Computed values

MgZn4SeTe4 (Cm) | DFT-r2SCAN | hole mass (harmonic mean over directions): 0.284 m_e
rock-salt LaAs (Fm-3m) | rVV10 | highest zone-centre vibration of the computed cell: 148.6 cm⁻¹
HfZrCS (P-3m1), neutral carbon vacancy defect (next to 6 Hf), relative to the pure elements, supercell of 32 atoms | PET-MAD-S 1.6 (machine-learned potential) | defect formation energy: 3.1 eV
magnesium platinum arsenide (Mg2Pt5As2) (P4/mmm) | PET-OMat-S (machine-learned potential) | volume: 17 Å³/atom